amorphous SiCN:H dielectric whose H atomic fraction is 39% (represented by Si$_{36}$N$_{22}$C$_{28}$H$_{54}$), reaction Si-CH3 + CH3OH → Si-OCH3 + CH4 of one molecule with one Si-CH3 bond, at one 1.87 Å bond picked as typical, with the attacked Si bonded to 1 H and 3 C, and the leaving C to 3 H and 1 Si at angles of 105°, 113° and 114° to the bond | PBE0-D3(BJ) on r2SCAN+rVV10 geometries (remark: the glass is a bond-switching model) | calculated E$_{g}$(Γ) before the molecule arrives 5.46 eV | calculated E$_{g}$(Γ) of the cell in the reactant complex 5.50 eV | calculated supercell bandgap at the Γ point in the transition state 5.46 eV | calculated zone-centre energy gap of the cell at the product geometry 5.46 eV
amorphous SiCN:H dielectric whose H atomic fraction is 21% (represented by Si$_{46}$N$_{32}$C$_{26}$H$_{28}$), reaction Si-C + H2O → Si-OH + H-C of one molecule with one Si-C bond, at one 1.92 Å bond picked for a low transition state, with the attacked Si bonded to 2 N and 2 C, and the leaving C to 1 H and 3 Si at angles of 84°, 111° and 113° to the bond | PBE0-D3(BJ) on r2SCAN+rVV10 geometries (remark: the glass is a bond-switching model; this glass's gap and easiest reactions may be those of defects; the highest of 2 saddles; a higher saddle may lie on the way) | calculated supercell bandgap at the Γ point in the transition state 2.81 eV
OSG network (SiCOH) of composition Si$_{30}$C$_{10}$O$_{55}$H$_{30}$ with a third as many CH3 groups as silicon atoms, reaction Si-CH3 + HF → Si-F + CH4 of one molecule with one Si-CH3 bond, at one 1.84 Å bond picked as typical, with the attacked Si bonded to 3 O and 1 C, and the leaving C to 3 H and 1 Si at angles of 111°, 111° and 111° to the bond | PBE0-D3(BJ) on r2SCAN+rVV10 geometries (remark: the glass is a bond-switching model) | calculated E$_{g}$(Γ) before the molecule arrives 7.95 eV | calculated E$_{g}$(Γ) of the cell in the reactant complex 8.01 eV | calculated supercell bandgap at the Γ point in the transition state 7.93 eV | calculated zone-centre energy gap of the cell at the product geometry 8.08 eV
a-ZrSiO$_{4}$, reaction Si-O + H2O → Si-OH + H-O of one molecule with one Si-O bond, at one 1.58 Å bond picked as typical, with the attacked Si bonded to 4 O, and the leaving O to 1 Si and 1 Zr at an angle of 140° to the bond | PBE0-D3(BJ) on r2SCAN+rVV10 geometries (remark: a learned potential made the glass) | calculated E$_{g}$(Γ) before the molecule arrives 6.17 eV | calculated E$_{g}$(Γ) of the cell in the reactant complex 6.12 eV
amorphous Al2O3, reaction Al-O + NH3 → Al-NH2 + H-O of one molecule with one Al-O bond, at one 1.88 Å bond picked for a low transition state, with the attacked Al bonded to 5 O, and the leaving O to 3 Al at angles of 94° and 131° to the bond | PBE0-D3(BJ) on r2SCAN+rVV10 geometries (remark: a learned potential made the glass) | calculated E$_{g}$(Γ) before the molecule arrives 6.23 eV | calculated E$_{g}$(Γ) of the cell in the reactant complex 6.19 eV
a-SiO$_{2}$, reaction Si-O + HBr → Si-Br + H-O of one molecule with one Si-O bond, at one 1.63 Å bond picked for a low transition state, with the attacked Si bonded to 4 O, and the leaving O to 2 Si at an angle of 122° to the bond | PBE0-D3(BJ) on r2SCAN+rVV10 geometries (remark: a learned potential made the glass) | calculated E$_{g}$(Γ) before the molecule arrives 8.25 eV | calculated E$_{g}$(Γ) of the cell in the reactant complex 7.34 eV | calculated supercell bandgap at the Γ point in the transition state 6.80 eV | calculated zone-centre energy gap of the cell at the product geometry 7.37 eV
BPSG with an atomic ratio B:P:Si = 3:2:14 (modeled as Si$_{28}$B$_{6}$P$_{4}$O$_{75}$), reaction B-O + HF → B-F + H-O of one molecule with one B-O bond, at one 1.35 Å bond picked as typical, with the attacked B bonded to 3 O, and the leaving O to 1 B and 1 Si at an angle of 142° to the bond | PBE0-D3(BJ) on r2SCAN+rVV10 geometries (remark: the glass is a bond-switching model) | calculated E$_{g}$(Γ) before the molecule arrives 7.81 eV | calculated E$_{g}$(Γ) of the cell in the reactant complex 7.79 eV | calculated zone-centre energy gap of the cell at the product geometry 7.72 eV
amorphous SiBCN with 8% H (modelled as Si28B24N54C8H10), reaction Si-C + HF → Si-F + H-C of one molecule with one Si-C bond, at one 1.9 Å bond picked for a low transition state, with the attacked Si bonded to 3 N and 1 C, and the leaving C to 2 B and 2 Si at angles of 91°, 109° and 118° to the bond | PBE0-D3(BJ) on r2SCAN+rVV10 geometries (remark: the glass is a bond-switching model; this glass's gap and easiest reactions may be those of defects) | calculated E$_{g}$(Γ) before the molecule arrives 4.30 eV
H$_{12}$Si$_{108}$ model of a-Si:H with 10% H, reaction Si-Si + HF → Si-F + H-Si of one molecule with one Si-Si bond, at one 2.49 Å bond picked for a low transition state, with the attacked Si bonded to 4 Si, and the leaving Si to 4 Si at angles of 82°, 111° and 132° to the bond | PBE0-D3(BJ) on r2SCAN+rVV10 geometries (remark: a learned potential made the glass; the highest of 2 saddles) | calculated supercell bandgap at the Γ point in the transition state 2.17 eV
Si$_{32}$P$_{4}$O$_{74}$ model of phosphosilicate glass with one phosphorus atom per eight silicon atoms, reaction P-O + H2O → P-OH + H-O of one molecule with one P-O bond, at one 1.57 Å bond picked as typical, with the attacked P bonded to 4 O, and the leaving O to 1 P and 1 Si at an angle of 132° to the bond | PBE0-D3(BJ) on r2SCAN+rVV10 geometries (remark: the glass is a bond-switching model) | calculated E$_{g}$(Γ) before the molecule arrives 7.93 eV | calculated E$_{g}$(Γ) of the cell in the reactant complex 7.32 eV | calculated zone-centre energy gap of the cell at the product geometry 7.94 eV
amorphous SiOCN with 11% H (modelled as Si40O40N18C10H14), reaction Si-C + H2O → Si-OH + H-C of one molecule with one Si-C bond, at one 1.86 Å bond picked as typical, with the attacked Si bonded to 2 O, 1 N and 1 C, and the leaving C to 2 H and 2 Si at angles of 109°, 110° and 112° to the bond | PBE0-D3(BJ) on r2SCAN+rVV10 geometries (remark: the glass is a bond-switching model) | calculated E$_{g}$(Γ) before the molecule arrives 6.46 eV | calculated E$_{g}$(Γ) of the cell in the reactant complex 6.50 eV | calculated supercell bandgap at the Γ point in the transition state 6.32 eV | calculated zone-centre energy gap of the cell at the product geometry 6.47 eV
amorphous SiN:H containing 20 at.% hydrogen (modeled as Si$_{44}$N$_{62}$H$_{26}$), reaction Si-H + HBr → Si-Br + H2 of one molecule with one Si-H bond, at one 1.47 Å bond picked for a low transition state, with the attacked Si bonded to 1 H and 3 N, and the leaving H to 1 Si | r2SCAN+rVV10 (remark: the glass is a bond-switching model) | calculated E$_{g}$(Γ) before the molecule arrives 4.00 eV